First-principles data

Q: What does r²SCAN give for tetragonal Rb₃ZnF₆ [I4/m]?
A: The saturation magnetisation μ_0M_s is 0.065 T and the spin polarization of the density of states at the Fermi level is -100 %.

Q: What does r²SCAN give for orthorhombic Np₃(SH)S₅ [Cmc2₁]?
A: The saturation magnetisation μ_0M_s is 0.50 T and the spin polarization of the density of states at the Fermi level is 100 %.

Task: estimate the r²SCAN+rVV10 result for triclinic NbP₂Se₆ [P1].
Answer: saturation magnetisation μ_0M_s 0.050 T

Q: What does r²SCAN give for Cs2AcF6 [P-62m]?
A: The saturation magnetisation μ_0M_s is 0.062 T and the spin polarization of the density of states at the Fermi level is -100 %.

Q: What does r²SCAN give for Co4Cu [I4/m]?
A: The saturation magnetisation μ_0M_s is 1.58 T and the spin polarization of the density of states at the Fermi level is -68 %.

Q: What does r²SCAN+U give for trigonal ZnMnSnF₆ [P3̄1c]?
A: The saturation magnetisation μ_0M_s is 0.45 T.

Task: estimate the r²SCAN+rVV10 result for NbS2 [P-6m2].
Answer: saturation magnetisation μ_0M_s 0.16 T and spin polarization of the density of states at the Fermi level -72 %

Task: estimate the r²SCAN+U result for triclinic titanium(II) oxide [P1].
Answer: saturation magnetisation μ_0M_s 0.15 T